[r²SCAN] Sc3MgSi (Cmcm): formation energy = -0.31 eV atom⁻¹
[r²SCAN] K3SrF5 (P21/m): formation energy = -3.33 eV atom⁻¹
[r2SCAN+rVV10] TaOI2Cl (40-1) surface (C2/m): γ_surf = 0.14 J/m^2
[r2SCAN+rVV10] palladium(IV) fluoride (C2): mass per unit volume = 5.04 g/cc, cohesive energy = 2.98 eV atom⁻¹
[r2SCAN with spin-orbit coupling] Sb2Po2Se (R-3m): E_inv (r2SCAN, negative for inverted bands) = -0.79 eV
[r²SCAN] Ba2GaSe3 (Cmce): mass per unit volume = 4.60 g/cc, decomposition energy (negative if stable) = 35 meV atom⁻¹, cohesive energy = 4.21 eV atom⁻¹
[r²SCAN] Ta3CoB4 (I41/amd): mass per unit volume = 13.00 g/cc, decomposition energy (negative if stable) = 31 meV atom⁻¹, cohesive energy = 7.40 eV atom⁻¹, electronic density of states at the Fermi level N(EF) = 0.30 per eV per atom
[r²SCAN] diiron silicide (P-3m1): mass per unit volume = 7.33 g/cc, cohesive energy = 4.87 eV atom⁻¹, electronic density of states at the Fermi level N(EF) = 0.266 per eV per atom; vs measured: Fe2Si (phase not stated): density 7 g/cm³
[r²SCAN] GaZrO4 (P1): formation energy = -2.65 eV atom⁻¹
[r2SCAN+U] Zn2Ti2O5 (Cmc21): mass per unit volume = 5.03 g/cc, decomposition energy (negative if stable) = 48 meV atom⁻¹, electronic density of states at the Fermi level N(EF) = 0.02 per eV per atom
[r²SCAN] monocalcium silicate (Imma): formation energy = -3.08 eV atom⁻¹; vs measured: CaSiO3 (phase not stated): formation enthalpy -378.6 kcal/mol (298 K)
[r2SCAN+rVV10] InTaS4 (P2/c): formation energy = -0.87 eV atom⁻¹
[r2SCAN+DMFT on the frontier bands at 600 K, paramagnetic] MgMoO3 (Cc), bands: r2scan, kelvin: 600: paramagnetic band gap from DMFT on the frontier bands = 1.5 eV, persistent local magnetic moment (frontier-band DMFT) = 2 Bohr magnetons
[r2SCAN+rVV10] Y2SbO5 (P21): formation energy = -3.09 eV atom⁻¹
[Boltzmann equation in PET-MAD, on a structure that the potential relaxed and DFT didn't] fluorite-type lanthanum dihydride, temperature: 300 (remark: without scattering by electrons; metallic, and in good metals electrons carry most of the heat; the lattice part leaves out scattering by electrons, so may be too high): BTE-calculated LTC along the b axis at 300 K using a machine-learning force field (MLFF) = 14.53 W/m·K, κL,c(300 K) from MLIP + phonon BTE = 14.53 W/m·K
[r²SCAN] Ta2VN5 (Cmc21): calculated band-gap energy = 1.09 eV
[r2SCAN+rVV10] MgIrAs2Se6 (P21): formation energy = -0.40 eV atom⁻¹
[GW (G0W0 from HSE06)] Na2CdZnBr4 (I-42m): calculated band-gap energy = 4.24 eV
[r²SCAN] Y4Rh6PtGe6 (Im-3m): mass per unit volume = 9.07 g/cc, decomposition energy (negative if stable) = 3 meV atom⁻¹, cohesive energy = 5.61 eV atom⁻¹, electronic density of states at the Fermi level N(EF) = 0.32 per eV per atom
[r²SCAN] YReN3 (121) surface (Pnma): γ_surf = 1.26 J/m^2
[r²SCAN] MoFe3Al6Si2 (C222), no spin: mass per unit volume = 5.22 g/cc, cohesive energy = 4.44 eV atom⁻¹
[r2SCAN+U] AgFe2OF5 (Pmma): net magnetization = 0.00 μB per atom
[r2SCAN+U] MgMnScO4 (P31m): mass per unit volume = 3.95 g/cc, decomposition energy (negative if stable) = 40 meV atom⁻¹
[r²SCAN] Mn2Ni5Ga (I4/mmm): cell volume per atom = 11.5 Å³ per atom